Calculated properties

Within HSE06, Ag2InGaSeTe3 (P1) is found to have an average bond length from Ga to its 4 closest atoms of 2.590 angstrom. Within r2SCAN, In2AlGa3P4Sb2 (Cm) is found to have an average bond length from Ga to its 4 closest atoms of 2.498 angstrom and an average bond length from Al to its 4 closest atoms of 2.482 angstrom. InAlGa2P3As (Pm) was studied in HSE06, where its average bond length from Ga to its 4 closest atoms equals 2.416 angstrom and its average bond length from Al to its 4 closest atoms equals 2.402 angstrom. Within r2SCAN+D3(BJ), InAlGa2TeSe3 (Cm) is found to have an average bond length from Ga to its 4 closest atoms of 2.528 angstrom and an average bond length from Al to its 4 closest atoms of 2.488 angstrom. Within PBEsol, Au2Ga2SSe3 (C2) is found to have an average bond length from Ga to its 4 closest atoms of 2.411 angstrom. AlGa3S2Se4 (Cm) was studied in r2SCAN, where its average bond length from Ga to its 4 closest atoms equals 2.398 angstrom and its average bond length from Al to its 4 closest atoms equals 2.379 angstrom. Ga5P4Sb (Cm) was studied in HSE06, where its average bond length from Ga to its 4 closest atoms equals 2.426 angstrom. Within PBEsol, BaGa2O4 (C2) is found to have an average bond length from Ga to its 4 closest atoms of 1.847 angstrom. Within r2SCAN, AlGaSe3 (Cc) is found to have an average bond length from Ga to its 4 closest atoms of 2.431 angstrom and an average bond length from Al to its 4 closest atoms of 2.412 angstrom. Within r2SCAN+D3(BJ), InGaTe5 (Cmc21) is found to have an average bond length from Ga to its 4 closest atoms of 2.673 angstrom. Within HSE06, Ga3AlP2As2 (Cm) is found to have an average bond length from Ga to its 4 closest atoms of 2.419 angstrom. Within HSE06, Ga8P3As4Sb (Pm) is found to have an average bond length from Ga to its 4 closest atoms of 2.452 angstrom.